the reaction SiH3CH3* → SiH2CH3* + H* on Si-terminated TaSi2(10-12) precovered with 11.8 Si per nm², 1.53 nm² cell by optB88-vdW//rev-vdW-DF2 (remark: not checked against measurements) -> reaction energy E_rxn, non-interacting separate adsorbates -1.10 eV
reaction Zr(CH3)2Cp2* → Zr(CH3)2(Cp)* + (Cp)* on Si-terminated ZrSi2(021) (axes c < a < b) by r2SCAN+rVV10//rev-vdW-DF2 (remark: this method puts whole depositions too far uphill) -> reaction energy E_rxn, non-interacting separate adsorbates -0.30 eV
cyclo[CCCH₂CHCHCHCHCH₂]* dissociating to cyclo[CCCH₂CHCHCHCHCH]* + H* on the θ-phase CuAl₂(101) surface with Al/Cu termination by RPBE//rev-vdW-DF2 (remark: not checked against measurements) -> reaction energy E_rxn, non-interacting separate adsorbates -0.32 eV
the reaction SiH4* → SiH3* + H* on Si-terminated CoSi2(111) precovered with 1.3 iPr-amd per nm², 1.49 nm² cell, iPr-amd: N,N'-diisopropylacetamidinate by RPBE//rev-vdW-DF2 (remark: not checked against measurements) -> reaction energy E_rxn, non-interacting separate adsorbates -0.48 eV
step CH₃OH* + F* → CH₃O* + HF* on Mo(321) with a preadsorbed F coverage of 10.8 nm⁻², A = 1.11 nm² by optB88-vdW//rev-vdW-DF2 (remark: not checked against measurements) -> reaction energy E_rxn, non-interacting separate adsorbates -0.13 eV
reaction IrO(MeCp)* → IrO* + (MeCp)* on Ir(100) by r2SCAN+rVV10//rev-vdW-DF2 (remark: this method puts whole depositions too far uphill; an adsorbate's ring lies on the surface, and has nearly left its metal) -> reaction energy E_rxn, non-interacting separate adsorbates -1.43 eV
ZrF₄ (β polymorph), (100) surface, ligand transfer F* + AlCl(CH3)2 → CH3* + AlFCl(CH3), which hands CH3 to a top Zr atom (originally bonded to 6 F; already with 1 CH3 in place of as many F), cell area 1.54 nm² by ωB97M-V//r2SCAN+rVV10 (remark: not checked against measurements; the product has a lower form) -> reaction energy ΔE = E(separated products) − E(separated reactants) 0.90 eV, ΔE_des of the gaseous product 1.79 eV
dissociation of adsorbed CH₃NH₂ into CH₃NH* and H* on Al-terminated NiAl(100) by RPBE//rev-vdW-DF2 (remark: not checked against measurements) -> reaction energy E_rxn, non-interacting separate adsorbates -0.75 eV